| Formula | Symmetry | System | Theory | Remark | Result |
|---|---|---|---|---|---|
| AlNTi$_2$ | P6$_3$/mmc | MAX phase, (10$\bar{1}$0)[$\bar{1}$2$\bar{1}$0] shear, other stresses relaxed | r2SCAN | - | deformation energy (21% strain in shear) 206.8 meV atom⁻¹; deformation energy (24.5% strain in shear) 270.4 meV atom⁻¹; deformation energy (26.2% strain in shear) 303.2 meV atom⁻¹; deformation energy (28% strain in shear) 335.6 meV atom⁻¹ |
| SrF2 | Fm-3m | fluorite-type structure, in tension along [110], other stresses relaxed | r2SCAN | past the first instability in r2SCAN | strain energy at 30% tensile strain 239.1 meV atom⁻¹; strain energy at 32.5% tensile strain 265.4 meV atom⁻¹ |
| HfB2 | P6/mmm | AlB2-type structure, in tension along [10-10], other stresses relaxed | r2SCAN | - | strain energy at 12.5% tensile strain 185.3 meV atom⁻¹; strain energy at 13.8% tensile strain 211.2 meV atom⁻¹; strain energy at 15% tensile strain 236.2 meV atom⁻¹ |
| boron monoarsenide | F$\bar{4}$3m | triaxial tension, σ$_1$ = σ$_2$ = σ$_3$ | r2SCAN | - | elastic strain energy per atom at an average linear strain of 0.8% 3.4 meV atom⁻¹; elastic strain energy per atom at an average linear strain of 2% 20.3 meV atom⁻¹; elastic strain energy per atom at an average linear strain of 4% 76.4 meV atom⁻¹; elastic strain energy per atom at an average linear strain of 6% 161.8 meV atom⁻¹; elastic strain energy per atom at an average linear strain of 8% 270.9 meV atom⁻¹; elastic strain energy per atom at an average linear strain of 10% 398.8 meV atom⁻¹ |
| niobium(III) nitride | Fm$\bar{3}$m | (110)[001] shear loading, all other σ$_{ij}$ = 0 | r2SCAN | in r2SCAN the structure is unstable, or nearly so, even before it's strained | deformation energy (35% strain in shear) 295.1 meV atom⁻¹; deformation energy (38.5% strain in shear) 382.4 meV atom⁻¹; deformation energy (42% strain in shear) 489.8 meV atom⁻¹; deformation energy (45.5% strain in shear) 619.6 meV atom⁻¹; deformation energy (47.2% strain in shear) 693.1 meV atom⁻¹; deformation energy (48.1% strain in shear) 734.2 meV atom⁻¹ |
| aluminium nitride | P6$_3$mc | ordered substitutional alloy with B occupying 1/8 of the Al sites, wurtzite phase, neutral Al$_7$BN$_8$ cell with P3m1 symmetry, under uniaxial tensile stress in the [0001] direction | r2SCAN | the structure may change to another form before the highest stress | strain energy at 11.6% tensile strain 118.3 meV atom⁻¹; strain energy at 12.8% tensile strain 136.3 meV atom⁻¹; strain energy at 13.4% tensile strain 145.7 meV atom⁻¹; strain energy at 13.8% tensile strain 150.5 meV atom⁻¹; strain energy at 14.1% tensile strain 156.0 meV atom⁻¹ |
| tin(IV) oxide | P4$_2$/mnm | rutile-type structure, shear on (010) along [001], other stresses relaxed | r2SCAN | - | deformation energy (42% strain in shear) 496.4 meV atom⁻¹; deformation energy (43.8% strain in shear) 529.7 meV atom⁻¹; deformation energy (45.5% strain in shear) 562.4 meV atom⁻¹; deformation energy (47.2% strain in shear) 596.1 meV atom⁻¹; deformation energy (49% strain in shear) 630.6 meV atom⁻¹ |
| Ga2O3 | C2/m | β-gallia-type structure, axes b < c < a, β = 104°, in uniaxial strain normal to (010), lateral lattice held | r2SCAN | past the first instability in r2SCAN | strain energy at 9% tensile strain 78.3 meV atom⁻¹; strain energy at 12% tensile strain 130.8 meV atom⁻¹; strain energy at 15% tensile strain 191.2 meV atom⁻¹; strain energy at 18% tensile strain 256.4 meV atom⁻¹; strain energy at 21% tensile strain 323.8 meV atom⁻¹; strain energy at 24% tensile strain 390.9 meV atom⁻¹ |
| silicon(IV) oxide | P4$_1$2$_1$2 | α-cristobalite, shear on (011) along [100], other stresses relaxed | r2SCAN | - | deformation energy (21% strain in shear) 67.9 meV atom⁻¹; deformation energy (24.5% strain in shear) 92.0 meV atom⁻¹; deformation energy (28% strain in shear) 119.6 meV atom⁻¹; deformation energy (31.5% strain in shear) 150.8 meV atom⁻¹; deformation energy (35% strain in shear) 186.1 meV atom⁻¹; deformation energy (38.5% strain in shear) 225.9 meV atom⁻¹ |
| vanadium trialuminide | I4/mmm | tI8 D0₂₂, shear loading on (001) toward [010], all other stresses relaxed | r2SCAN | - | deformation energy (21% strain in shear) 197.5 meV atom⁻¹ |
| copper | Fm$\bar{3}$m | ordered substitutional alloy with La occupying 1/16 of the Cu sites, Cu$_{15}$La, no net charge, symmetry Im-3m, stretched along [110], other stresses zero | r2SCAN | - | strain energy at 6.2% tensile strain 5.4 meV atom⁻¹; strain energy at 7.5% tensile strain 6.7 meV atom⁻¹ |
| carborundum | P6$_3$mc | 6H, (10$\bar{1}$0)[$\bar{1}$2$\bar{1}$0] shear, all other stress components relaxed | r2SCAN | - | deformation energy (21% strain in shear) 264.7 meV atom⁻¹; deformation energy (24.5% strain in shear) 346.0 meV atom⁻¹; deformation energy (28% strain in shear) 431.4 meV atom⁻¹; deformation energy (31.5% strain in shear) 517.6 meV atom⁻¹; deformation energy (35% strain in shear) 602.4 meV atom⁻¹ |
| scandium trialuminide | Pm$\bar{3}$m | Cu3Au-type (L1_2) structure, compressive loading along [111], other stress components fully relaxed | r2SCAN | - | E$_{strain}$ at 0.8% compressive strain 0.7 meV atom⁻¹; E$_{strain}$ at 2% compressive strain 4.5 meV atom⁻¹; E$_{strain}$ at 4% compressive strain 18.3 meV atom⁻¹; E$_{strain}$ at 6% compressive strain 42.3 meV atom⁻¹; E$_{strain}$ at 8% compressive strain 77.8 meV atom⁻¹; E$_{strain}$ at 10% compressive strain 126.2 meV atom⁻¹ |
| tungsten monocarbide | P$\bar{6}$m2 | WC-type, uniaxial tension along [10$\bar{1}$1], other stress components relaxed | r2SCAN | - | strain energy at 1% tensile strain 2.2 meV atom⁻¹; strain energy at 2.5% tensile strain 13.2 meV atom⁻¹; strain energy at 5% tensile strain 50.2 meV atom⁻¹; strain energy at 7.5% tensile strain 105.5 meV atom⁻¹; strain energy at 10% tensile strain 173.8 meV atom⁻¹; strain energy at 12.5% tensile strain 248.1 meV atom⁻¹ |
| elemental ruthenium | Fm$\bar{3}$m | (001)[100] shear loading, all other σ$_{ij}$ = 0 | r2SCAN | past the first instability in r2SCAN | deformation energy (7% strain in shear) 52.8 meV atom⁻¹; deformation energy (10.5% strain in shear) 116.5 meV atom⁻¹; deformation energy (14% strain in shear) 199.6 meV atom⁻¹; deformation energy (17.5% strain in shear) 297.5 meV atom⁻¹; deformation energy (21% strain in shear) 404.3 meV atom⁻¹; deformation energy (21.9% strain in shear) 432.0 meV atom⁻¹ |
| InAs | F-43m | in shear on (110) along [1-10], other stresses relaxed | r2SCAN | - | deformation energy (1.4% strain in shear) 0.3 meV atom⁻¹; deformation energy (3.5% strain in shear) 2.0 meV atom⁻¹; deformation energy (7% strain in shear) 8.1 meV atom⁻¹; deformation energy (10.5% strain in shear) 18.1 meV atom⁻¹; deformation energy (14% strain in shear) 31.7 meV atom⁻¹; deformation energy (17.5% strain in shear) 48.8 meV atom⁻¹ |